Ni₂Rh₃ (C2/m, No. 12) was studied in DFT-r2SCAN, where its lowest optical phonon frequency at Γ (imaginary shown as negative) equals 158.1 cm⁻¹.
Within GFN1-xTB (tight binding), ordered Sn₀.₅Ge₀.₅ (P3m1, No. 156) ((112̄0)-plane biaxial strain: +1.5%) is found to have a lowest optical phonon frequency at Γ (imaginary shown as negative) of 29.62 cm⁻¹.
Within HSE12+SOC, CdZn3S4 (P-4m2) (on the lattice of CdZn3Se4) is found to have a lowest optical phonon frequency at Γ (imaginary shown as negative) of 60.27 cm⁻¹.
Pd₃Sc₂Ca (P4/mmm, No. 123) was studied in DFT-PBEsol, where its lowest optical phonon frequency at Γ (imaginary shown as negative) equals 63.80 cm⁻¹.
ordered Hg₀.₂₅Zn₀.₇₅S (Cm, No. 8) (external pressure of 2 GPa) was studied in Stillinger-Weber (force field), where its lowest optical phonon frequency at Γ (imaginary shown as negative) equals 70.74 cm⁻¹.
Within HSE06+D3(BJ), Sc2C (P-3m1) is found to have a lowest optical phonon frequency at Γ (imaginary shown as negative) of 209.6 cm⁻¹.
Within SevenNet-0+D3(BJ) (machine-learned potential), H₃OI (R3m, No. 160) (in the unit cell of H₃OBr) is found to have a lowest optical phonon frequency at Γ (imaginary shown as negative) of 177.0 cm⁻¹.
Within DFT-PBEsol, PbMgF₆ (Fm3̄m, No. 225) is found to have a lowest optical phonon frequency at Γ (imaginary shown as negative) of -53.65 cm⁻¹, a relative permittivity ε_r (electronic contribution, averaged over directions) of 2.152, a long-wavelength index of refraction (isotropic average) of 1.467 and a Δn (n_e − n_o) of 0.000.
Ga₂Zr (P6/mmm, No. 191) was studied in MACE-MPA-0 (machine-learned potential), where its lowest optical phonon frequency at Γ (imaginary shown as negative) equals -28.49 cm⁻¹.
Within DFT-PBEsol, ZrNiO₃ (R3̄, No. 148) ((101̄0)-plane biaxial strain: +0.5%) is found to have a lowest optical phonon frequency at Γ (imaginary shown as negative) of 162.8 cm⁻¹.
Within PET-MAD-S 1.6 (machine-learned potential), ordered AcLuTe₂.₅S₀.₅ (Cm, No. 8) is found to have a lowest optical phonon frequency at Γ (imaginary shown as negative) of 40.09 cm⁻¹.
Within DFT-r2SCAN, InFrS₂ (C2/c, No. 15) is found to have a lowest optical phonon frequency at Γ (imaginary shown as negative) of 13.99 cm⁻¹, a relative permittivity ε_r (electronic contribution, averaged over directions) of 3.664 and a long-wavelength index of refraction (isotropic average) of 1.914.
Within rVV10, NbTi₂Te₂ (I4/mmm, No. 139) is found to have a lowest optical phonon frequency at Γ (imaginary shown as negative) of 59.95 cm⁻¹.
Within DFT-r2SCAN, ZnAg₂F₄ (I4̄, No. 82) is found to have a lowest optical phonon frequency at Γ (imaginary shown as negative) of -25.95 cm⁻¹, a relative permittivity ε_r (electronic contribution, averaged over directions) of 2.267 and a long-wavelength index of refraction (isotropic average) of 1.506.
Within HSE06+D3(BJ), Ca3Sb2S4Te2 (R-3m) (+0.75% biaxial strain in the (0001) plane) is found to have a lowest optical phonon frequency at Γ (imaginary shown as negative) of 29.58 cm⁻¹.
Within r2SCAN+D3(BJ), Ti₃Se₅Te (P3m1, No. 156) is found to have a lowest optical phonon frequency at Γ (imaginary shown as negative) of 23.19 cm⁻¹.
Within r2SCAN+D4, Al₂B₃N₅ (I4̄m2, No. 119) is found to have a lowest optical phonon frequency at Γ (imaginary shown as negative) of 223.8 cm⁻¹, a relative permittivity ε_r (electronic contribution, averaged over directions) of 4.521, a long-wavelength index of refraction (isotropic average) of 2.126 and a Δn (n_e − n_o) of -0.014.
TlSbF4 (C2) (+2% biaxial strain in the (001) plane) was studied in DFT-PBEsol, where its lowest optical phonon frequency at Γ (imaginary shown as negative) equals 42.31 cm⁻¹.
Within DFT-PBEsol, SrAl2S4 (I422) (+1.6% biaxial strain in the (110) plane) is found to have a lowest optical phonon frequency at Γ (imaginary shown as negative) of 61.74 cm⁻¹, a relative permittivity ε_r (electronic contribution, averaged over directions) of 4.803 and a long-wavelength index of refraction (isotropic average) of 2.192.
Within PET-OMat-S (machine-learned potential), MgYPt4 (F-43m) (on the lattice of MgYNi4) is found to have a lowest optical phonon frequency at Γ (imaginary shown as negative) of -62.17 cm⁻¹.
Rh7Ga (Fm-3m) (+2.4% uniaxial strain along [001]) was studied in DFT-r2SCAN, where its lowest optical phonon frequency at Γ (imaginary shown as negative) equals 105.5 cm⁻¹.
Within DFT (LDA), SnZnCu₂Se₄ (I4̄2m, No. 121) is found to have a lowest optical phonon frequency at Γ (imaginary shown as negative) of 58.13 cm⁻¹.
Within rVV10, CoSiSO₂ (Pmc2₁, No. 26) (external pressure of 4 GPa) is found to have a lowest optical phonon frequency at Γ (imaginary shown as negative) of 120.0 cm⁻¹.
Zr2Zn (I4/mmm) was studied in DFT-r2SCAN, where its lowest optical phonon frequency at Γ (imaginary shown as negative) equals 150.7 cm⁻¹.